Calculated properties

Q: What does r2SCAN give for NiRh3As2 (Ibam)?
A: The mean Bader charge (Ni) is 0.15 e, the mean Bader charge (Rh) is -0.09 e and the mean Bader charge (As) is 0.06 e.

Q: What does r2SCAN+U give for LaZnFe2O6 (Pm)?
A: The mean electron mass is 0.56 electron masses.